DFT results

[PBEsol on r2SCAN geometries] hexagonal HfB₂ (hafnium diboride) [P6/mmm], Pt dissolved, rich limits set by the pure elements or spontaneous vacancies, ignoring other compounds (remark: the same calculation in r2SCAN missed its lab check; may not be converged with the cell's size; this route is in doubt): equilibrium activation energy of diffusion by Hf vacancies, from its most stable site (Hf-rich) = 12.90 eV, equilibrium activation energy of diffusion by Hf vacancies, from its most stable site (B-rich) = 6.41 eV